DFT results

We ran hybrid DFT (HSE06) on the Nb_Ga defect in GaAs (gallium monoarsenide) (charge state +1, 1 unpaired electron) (remark: from a small supercell, whose images affect the defect strongly) and found that its niobium–arsenic distance for the 4 closest arsenic neighbors is 2.51 Å and its Nb–As stretching force constant for the 4 nearest As neighbors is 8.8 eV/Å².